According to HSE06 hybrid DFT, CsSrSbBr6 in No. 149 has a theoretical band gap of 3.77 eV.
At the HSE06 hybrid DFT level, K3BiPu3S8 in No. 166 shows a theoretical band gap of 0.00 eV.
At the r2SCAN meta-GGA level, Sr2In7Sn in P-4m2 shows a theoretical band gap of 0.00 eV.
According to HSE06 hybrid DFT, Na2TlPaTe4 in No. 10 has a theoretical band gap of 0.94 eV.
According to HSE06 hybrid DFT, RbLiSO4 in P21/c has a theoretical band gap of 7.22 eV.
At the HSE06 hybrid DFT level, K2Pt(SH)6 in P-3 shows a theoretical band gap of 3.06 eV.
According to HSE06 hybrid DFT, BaAuSb in No. 194 has a theoretical band gap of 0.00 eV.
At the HSE06 hybrid DFT level, Ag7PSe6 in No. 198 shows a theoretical band gap of 1.36 eV.
At the HSE06 hybrid DFT level, BaAg(SO4)2 in No. 2 shows a theoretical band gap of 2.12 eV.
According to HSE06 hybrid DFT, Sr2La6Cu3TiO16 in No. 65 has a theoretical band gap of 3.35 eV.
At the HSE06 hybrid DFT level, perovskite DyGaO3 (remark: 4f levels left out) shows a theoretical band gap of 5.80 eV.
At the HSE06 hybrid DFT level, Ag3BS3 in No. 15 shows a theoretical band gap of 2.11 eV.
According to HSE06 hybrid DFT, Rb3Y(BO3)2 in No. 164 has a theoretical band gap of 4.36 eV.
According to HSE06 hybrid DFT, BaGeRuO5 in No. 15 has a theoretical band gap of 2.06 eV.
At the HSE06 hybrid DFT level, Cs2Cu2P6O18·8H2O in No. 2 shows a theoretical band gap of 4.61 eV.
According to HSE06 hybrid DFT, cubic SrNiO3 has a theoretical band gap of 0.00 eV.
According to HSE06 hybrid DFT, ordered InBr0.2Cl0.8 in No. 87 has a theoretical band gap of 1.76 eV.
At the r2SCAN+U level, Ba3La2Cr2Ti3O15 in No. 65 shows a theoretical band gap of 1.80 eV.
At the HSE06 hybrid DFT level, Ba(O2)2 in C2 shows a theoretical band gap of 2.34 eV.
At the r2SCAN+rVV10 level, OsBr5 in No. 2 shows a theoretical band gap of 0.61 eV.
According to HSE06 hybrid DFT, Na3Cr(PO4)2 in No. 12 has a theoretical band gap of 4.97 eV.
At the r2SCAN meta-GGA level, K3Na2LiPoO6 in No. 9 shows a theoretical band gap of 2.02 eV.
At the r2SCAN+U level, CsCeF4 in Pnma shows a theoretical band gap of 1.96 eV.
According to r2SCAN meta-GGA, Sr6AgZn5 in No. 65 has a theoretical band gap of 0.00 eV.
At the HSE06 hybrid DFT level, Li7Fe5O12 in C2 shows a theoretical band gap of 1.69 eV.
At the HSE06 hybrid DFT level, KFeSeS in No. 5 shows a theoretical band gap of 2.16 eV.
According to r2SCAN meta-GGA, KCuTiSeS2 in No. 11 has a theoretical band gap of 0.00 eV.
According to HSE06 hybrid DFT, PbTiTeO6 in No. 163 has a theoretical band gap of 2.65 eV.
At the HSE06 hybrid DFT level, TeSe2 in No. 12 shows a theoretical band gap of 1.17 eV.
According to HSE06 hybrid DFT, Na4ReN3 in Cc has a theoretical band gap of 3.71 eV.
At the r2SCAN meta-GGA level, NiB4 in Cm shows a theoretical band gap of 0.00 eV.
At the HSE06 hybrid DFT level, LiCaSnN in No. 107 shows a theoretical band gap of 0.00 eV.